Calculated properties

r²SCAN ΔSCF predicts that an O atom (of a hydroxyl; neighbours In at 2.14 Å (which has 5 O), In at 2.28 Å (5 O), In at 2.34 Å (6 O); H at 1.027 Å; 1.03 Å from the defect) at interstitial H (charge +1; as a hydroxyl; nearest metals In at 2.6 Å, In at 2.7 Å, In at 2.7 Å, In at 2.9 Å and In at 2.9 Å) in amorphous In2O3 (remark: a learned potential made the glass; without the cell's charged background, about 0.2 eV higher per unit of positive charge) has a core-level O 1s binding-energy shift (relative to its element's mean in the defect-free film) of 1.20 eV.
HSE06 ΔSCF on r²SCAN geometries gives the La-Al pair (La_Hf–Al_Hf) in ordered Hf0.5Zr0.5O2 [Pc, #7] (polar orthorhombic phase, Hf and Zr in alternate (001) planes, charge -2, atom: O with 1 Al at 1.85 Å, 1 Zr at 2.04 Å and 1 La at 2.31 Å, 1.8 Å from the defect) (remark: such values missed their lab check) a core-level O 1s binding-energy shift (relative to the same site in the perfect crystal) of -0.56 eV and a core-level O 1s binding-energy shift (relative to the mean over O's sites in the perfect crystal) of -0.80 eV.
r²SCAN+rVV10//rev-vdW-DF2 predicts that the elementary step CH3CHCHC* → CH2CHCHC* + H* on the Al/Cu-terminated θ-CuAl2(101) surface (remark: not checked against measurements; the surface itself rearranges) has a reaction energy (each species adsorbed separately) of 0.21 eV.
rev-vdW-DF2 gives the band of the O-H stretch of weakly hydrogen-bonded OH bonded to Si (the higher in wavenumber of 2 such; 2 modes per cell) at the reacting site before the step O-HfCl3* + glycol → O-HfCl2(OCH2CH2OH)* + HCl (earlier: HfCl4 binds at O-H and loses Cl as HCl) on alpha-cristobalite SiO2 (101) surface carrying 4.9 × 10¹⁴ single silanols/cm² (1.6 nm² cell) (remark: such values missed their lab check in r2SCAN+rVV10) a harmonic wavenumber (intensity-weighted mean) of 3644 cm-1.